Calculations on the band of the antisymmetric Mo-N stretch of N bonded to two C and Mo (mixed with the symmetric N-C stretch of CH3 bonded to N; rock of CH3 bonded to N; one mode per cell) at the reacting site after the step O-Mo(NMe2)3* → O-MoH(NMe2)2* + MeN=CH2 (earlier: Mo(NMe2)4 binds at O-H and loses NMe2 as HNMe2) on OH-terminated α-cristobalite SiO$_2$(101) with 4.9 single Si-OH groups per nm² (1.6 nm² cell) with r2SCAN+rVV10 (remark: not checked against measurements; the product may have lower forms) yield an infrared intensity per cell for polarization perpendicular to the surface of 1.1 km/mol.